Compound & Space group & Functional & Shortest distance between niobium and a neighbouring atom [Å] \\
\hline
Nb$_2$O$_5$ & P2/m, no. 10 & PBEsol & 1.900 \\